compound & space group & case & theory & remark & result \\
\hline
gas-phase reaction Ir(acac)(cod) → Ir(cod) + acac & - & acac: acetylacetonate, cod: 1,5-cyclooctadiene & optB88-vdW//PBE0-D3(BJ) & not checked against measurements & reaction enthalpy at 298 K 475.5 kJ/mol \\
monoclinic HfO2 & P21/c & interstitial Fe, charge +2, spin 2, about Ci symmetry, nucleus: Hf with 7 O at 2.03 to 2.24 Å, 3.79 Å from the atom with the most spin, mean of 2 alike & HSE & - & net spin on the atom (in its Voronoi cell) 0.004 electrons; net d spin on the atom (in its PAW sphere) 0.004 electrons \\
beta-gallium oxide & No. 12 & N-for-O substitution paired with a Ga vacancy, charge +3, spin 1/2, on the Ga site with 4 O at a mean 1.84 Å and the O site with 3 Ga at a mean 1.91 Å, about Cs symmetry, nucleus: N with 3 O at 1.32 to 1.33 Å, part of the defect and with the most spin & HSE & - & net p spin on the atom (in its PAW sphere) 0.349 electrons \\
reaction C2H6* → 2 CH3* on Si-terminated C54-TiSi2(111) & - & - & RPBE//rev-vdW-DF2 & - & energy of the transition state relative to the gas-phase reactant 2.78 eV \\
H interstitial near the o-Hf₀.₅Zr₀.₅O₂(100)/a-SiO₂ interface & - & 2.8 Å from interface 2 in a-SiO₂, bonded to 1 O for q = +1 and to 1 Si + 1 Zr for q = -1 & HSE & one site in one model; shallow levels aren't counted; its depth differs with its charge & stable charge with the Fermi level at the VBM of orthorhombic Hf0.5Zr0.5O2 1 e; stable charge with the Fermi level at the CBM of orthorhombic Hf0.5Zr0.5O2 -1 e \\
gas-phase dissociative electron attachment e⁻ + SnMe(NH2)3 → Sn(NH2)3 + CH3⁻ & - & - & CCSD(T)//ωB97X-D3(BJ) & not checked against measurements & thermochemical threshold energy at 0 K 2.80 eV \\
AlH3(N(CH3)3) adsorbed on Al/Ni-terminated NiAl(110) precovered with 8.5 CO per nm² & - & 0.94 nm² cell & rev-vdW-DF2 & - & net Bader charge on the adsorbate 0.13 e; work function change on adsorption -2.08 eV; highest harmonic wavenumber of the adsorbate 3084 cm-1 \\
bulk MgCl2 & R-3m & etch reaction MgCl2(s) + HCOOH(g) → MgCl(HCOO)(g) + HCl(g) & ωB97M-V//r2SCAN+rVV10 & only r2SCAN+rVV10 has a lab check's verdict & overall reaction energy per atom removed 2.49 eV \\